Task: estimate the r²SCAN+rVV10 result for a slab model of the tetragonal HfO$_2$ (101) surface (P42/nmc, free-standing, 4 cation layers) (clean slab, indexed to a 3.6 × 3.6 × 5.2 Å bulk cell) (remark: not checked against measurements).
Answer: avg. bond length of surface O (CN = 3) 2.22 Å, mean net Bader charge of surface O coordinated to 3 metal atoms -1.34 e, avg. bond length of surface O (CN = 4) 2.19 Å and mean net Bader charge of surface O coordinated to 4 metal atoms -1.33 e

Task: estimate the ωB97M-V//r²SCAN+rVV10 result for the ligand transfer F* + AlCl(CH3)2 → CH3* + AlFCl(CH3), which hands CH3 to a top In atom (originally bonded to 3 O and 3 F) on fluorinated In$_2$O$_3$(111) surface of the bixbyite phase at a F coverage of 3.4 nm⁻² (A = 1.78 nm² per surface cell) (remark: r2SCAN+rVV10 missed its lab check on barriers; a higher saddle may lie on the way; the barrier may be largely the molecule's release from another site).
Answer: E(TS) − E(adsorbed state) 1.74 eV, E$_{TS}$ − E$_{separated}$ reactants -0.60 eV, barrier for the reverse step, starting from the adsorbed products 2.39 eV and maximum energy climb along the path through desorption, from any state to a later one 3.02 eV